Task: estimate the r²SCAN+rVV10 result for the band of the torsion of CH3 bonded to N (3 modes per cell) at the reacting site after the step O-H* + HfCp(NMe2)3 → O-Hf(C5H5)(NMe2)2* + HNMe2 on (101) surface of α-cristobalite SiO2 with 4.9 Q³ silanols/nm² (1.6 nm² cell) (remark: not checked against measurements; the product may have lower forms; less sure, as it couples to atoms that were held).
Answer: infrared intensity (per cell, field normal to the surface) 7.4 km/mol

Q: What does PBEsol give for the band of the umbrella of SiH3 bonded to Si (one mode per cell) at the reacting site after the step Si2H6(g) → Si2H5* + H* (at the two atoms of one dimer (bare Si and bare Ge)) on otherwise H-covered Si(001)-2×1 (2.4 nm² cell) (remark: not checked against measurements; the product may have lower forms)?
A: The infrared intensity (per cell, field normal to the surface) is 3.4 km/mol.

Task: estimate the r²SCAN+rVV10 result for the band of the rock of NH2 bonded to two Si (one mode per cell) at the reacting site after the step N-MoCl4* + NH3 → N-MoCl3(NH2)* + HCl (earlier: MoCl5 binds at N-H and loses Cl as HCl; one surface proton had also moved) on β-Si3N4(0001) with surface densities of 6.0 nm⁻² for NH2 and 6.0 nm⁻² for NH (1.5 nm² cell) (remark: not checked against measurements; the product may have lower forms; less sure, as it couples to atoms that were held).
Answer: infrared intensity (per cell, field normal to the surface) 2.3 km/mol

Q: What does PBEsol give for the band of the antisymmetric C-H stretch of CH3 bonded to N (the lower in wavenumber of 2 such; one mode per cell) at the reacting site after the step O-H* + SiMe2(NMe2)2 → O-SiMe2(NMe2)* + HNMe2 on (-111) facet of monoclinic HfO2 hydroxylated to 2.3 terminal and 2.3 bridging OH sites per nm² (1.3 nm² cell) (remark: not checked against measurements; the product may have lower forms; rough, from few k-points)?
A: The infrared intensity (per cell, summed over both in-plane directions) is 10 km/mol.

Q: What does PBEsol give for the band of the antisymmetric deformation of CH3 bonded to Si (mixed with the antisymmetric deformation of CH3 bonded to N; 4 modes per cell) at the reacting site after the step O-H* + SiMe2(NMe2)2 → O-SiMe2(NMe2)* + HNMe2 on surface-hydroxylated α-Al2O3(0001) with bridge-bonded OH at an areal density of 15.3 nm⁻² (1.4 nm² cell) (remark: not checked against measurements; the product may have lower forms)?
A: The infrared intensity (per cell, field normal to the surface) is 0.1 km/mol.

Task: estimate the PBEsol result for the band of the Hf-O stretch of O bonded to Ge and Hf (mixed with the Ge-O stretch of O bonded to Ge and Hf; one mode per cell) at the reacting site after the step O-H* + HfCl4 → O-HfCl3* + HCl on Ge(100)-(2×1) surface made up of H–Ge–Ge–OH dimers with all OH groups on one side of the row (1.3 nm² cell) (remark: not checked against measurements; the product may have lower forms; rough, from few k-points).
Answer: infrared intensity (per cell, summed over both in-plane directions) 570 km/mol

Task: estimate the r²SCAN+rVV10 result for the band of the twist of CH2 bonded to C and three Ru (mixed with the wag of CH2 bonded to C and three Ru; one mode per cell) at the reacting site before the step Et* + H* → C2H6 (earlier: C2H6 dissociates at a bond to H) on clean (0001) surface of ruthenium (1.0 nm² cell) (remark: not checked against measurements).
Answer: infrared intensity (per cell, field normal to the surface) 0.2 km/mol